Simulation summary

With r2SCAN molecular dynamics, we obtain for the recoil ejection of Mo from the surface of initially bare Mo(110), then modified (added H: 3.6 per nm²) (kick along the outward normal to the Mo atom, which has 10 Mo-Mo and 1 Mo-H bonds to the surface and lies 1.07 Å below the highest atom, 0.84 nm² cell at 0 K, one trajectory after a recoil of 8.206 eV) a restoring force on Mo at 134.99 fs of 0.94 eV/Å, a restoring force on Mo at 172.39 fs of 0.48 eV/Å and a restoring force on Mo at 216.39 fs of 0.24 eV/Å.